DFT results

According to r²SCAN with independent particles and HSE06's gap, where absorption reaches 1 per μm, monoclinic AgO₈ScW₂ (#12) (remark: 0.36 eV above the gap) has an optical absorption edge taken at α = 1 μm⁻¹ of 4.59 eV.

At the r²SCAN+rVV10 with independent particles and HSE06's gap, where absorption reaches 1 per μm level, monoclinic Cu₂GeS₂Te₂Zn (#5) shows an optical absorption edge taken at α = 1 μm⁻¹ of 1.11 eV.

At the r²SCAN+rVV10 with independent particles and HSE06's gap, where absorption reaches 1 per μm level, MoTe2O7 (P21/c) (remark: by direct transitions alone, 0.08 eV above the indirect gap) shows an optical absorption edge taken at α = 1 μm⁻¹ of 4.06 eV.

According to r²SCAN with independent particles and HSE06's gap, where absorption reaches 1 per μm, orthorhombic In₈O₁₄Si (#26) has an optical absorption edge taken at α = 1 μm⁻¹ of 2.80 eV.

According to r²SCAN with independent particles and HSE06's gap, where absorption reaches 1 per μm, monoclinic Al₃GaN₄ (#6) has an optical absorption edge taken at α = 1 μm⁻¹ of 4.98 eV.

According to r²SCAN+rVV10 with independent particles and HSE06's gap, where absorption reaches 1 per μm, trigonal AgCl₆K₂Rh (#164) (remark: by direct transitions alone, 0.29 eV above the indirect gap) has an optical absorption edge taken at α = 1 μm⁻¹ of 3.12 eV.

According to r²SCAN+U with independent particles and r²SCAN+U's gap, where absorption reaches 1 per μm, Li7W5O16 (P1) has an optical absorption edge taken at α = 1 μm⁻¹ of 1.72 eV.

According to r²SCAN with independent particles and HSE06's gap, where absorption reaches 1 per μm, monoclinic BiCaO₅Ta (#4) (gap: HSE06, wavelength: 589, thickness: 500) (remark: by direct transitions alone, 0.11 eV above the indirect gap) has an optical absorption edge taken at α = 1 μm⁻¹ of 4.57 eV.